In4AsP3 (P-43m, cubic) by r²SCAN+rVV10 => net magnetic moment μ 0.00 Bohr magnetons per atom
BeCrV2B2O12 (C2, monoclinic) by r²SCAN+rVV10 => net magnetic moment μ 0.00 Bohr magnetons per atom
Hf5B6 (Cmmm, orthorhombic) by r2SCAN => formation energy -0.86 eV atom⁻¹
La16FeIr7O48 (P-1, triclinic) by r2SCAN => elastic shear modulus 37 GPa, elastic modulus (E) 98 GPa
Co2PdTe6 (P-31m) by r²SCAN+rVV10 => elastic shear modulus 24 GPa, elastic modulus (E) 63 GPa
CaScGe (P4/nmm, tetragonal), (001)-oriented surface by r2SCAN => E_surf 0.57 J m-2
HgGeTe (P3m1, trigonal), (0001)-oriented surface by r²SCAN+rVV10 => E_surf 0.35 J m-2
Ta4W4PtC4N3 (P-6m2, hexagonal), rich: C by PBEsol => surface formation energy of the most favourable termination of the easiest face at the C-rich extreme 2.48 J m-2, C-rich-limit work function ϕ of the energetically favoured termination of the easiest-to-form face 4.89 eV